DFT results

wurtzite AlN (P63mc), B on Al's site next to C on N's site, charge +2, spin 1/2, about Cs symmetry, nucleus: Al with 4 N at 1.86 to 2.02 Å, 3.13 Å from the atom with the most spin, mean of 2 alike
functional: HSE06
quadrupole coupling constant C_Q(²⁷Al): 7.62 MHz
asymmetry parameter of the electric-field-gradient (EFG) tensor: 0.59
Voronoi spin population of the atom: 0.016 electrons
local s-channel spin population (PAW-sphere projection): 0.004 electrons
p-orbital spin population in the atom's PAW sphere: 0.007 electrons
integrated d spin density inside the atomic PAW sphere: 0.002 electrons

alpha-alumina, substitutional vanadium impurity at the aluminum site, charge -1, spin 3/2, about C3 symmetry, nucleus: Al with 6 O at 1.86 to 1.99 Å, 3.51 Å from the atom with the most spin, mean of 3 alike
functional: r2SCAN on HSE06 geometries
quadrupole coupling constant C_Q(²⁷Al): -5.07 MHz
Voronoi spin population of the atom: 0.003 electrons

monoclinic ZrO2 (P21/c), Al on Zr's site next to F on O's site, charge +1, spin 1/2, on the O site with 3 Zr at a mean 2.09 Å, about C1 symmetry, nucleus: Al with 5 O at 1.85 to 1.98 Å, part of the defect, 2.93 Å from the atom with the most spin
functional: PBEsol on HSE06 geometries
remark: a lower, rearranged state exists
quadrupole coupling constant C_Q(²⁷Al): 9.93 MHz
Voronoi spin population of the atom: -0.003 electrons

β-Si3N4 (P63/m), Al on Si's site next to Al on Si's site, charge -1, spin 1/2, about Cs symmetry, nucleus: Al with 4 N at 1.81 to 1.87 Å, part of the defect, 1.87 Å from the atom with the most spin, mean of 2 alike
functional: PBEsol on HSE06 geometries
quadrupole coupling constant C_Q(²⁷Al): 3.78 MHz
Voronoi spin population of the atom: 0.001 electrons

alpha-quartz silica, substitutional aluminum impurity at the silicon site paired with a substitutional tin impurity at the silicon site, charge +1, spin 1, about C1 symmetry, nucleus: Al with 4 O at 1.67 to 1.81 Å, part of the defect, 1.81 Å from the atom with the most spin
functional: PBEsol on HSE06 geometries
remark: HSE06, which gave the structure, may spread the hole too far
quadrupole coupling constant C_Q(²⁷Al): -12.9 MHz
Voronoi spin population of the atom: -0.014 electrons

cubic yttrium oxide, substitutional aluminum impurity at the yttrium site, charge -1, spin 1/2, on the Y site with 6 O at a mean 2.28 Å, about C1 symmetry, nucleus: Al with 4 O at 1.85 to 1.89 Å, part of the defect, 3.64 Å from the atom with the most spin
functional: HSE06
quadrupole coupling constant C_Q(²⁷Al): -4.61 MHz
asymmetry parameter of the electric-field-gradient (EFG) tensor: 0.43
Voronoi spin population of the atom: 0.004 electrons
local s-channel spin population (PAW-sphere projection): 0.002 electrons
p-orbital spin population in the atom's PAW sphere: 0.001 electrons

ordered Hf₀.₅Zr₀.₅O₂ (Pc), substitutional aluminum impurity at the hafnium site paired with a substitutional nitrogen impurity at the oxygen site, polar orthorhombic phase, Hf and Zr in alternate (001) planes, charge -1, spin 1/2, on the O site with 2 Hf and 1 Zr at a mean 2.11 Å, about C1 symmetry, nucleus: Al with 5 O at 1.91 to 2.06 Å and 1 N at 1.97 Å, part of the defect, 1.97 Å from the atom with the most spin
functional: r2SCAN on HSE06 geometries
remark: this charge is never the stable one
quadrupole coupling constant C_Q(²⁷Al): -5.79 MHz
Voronoi spin population of the atom: -0.005 electrons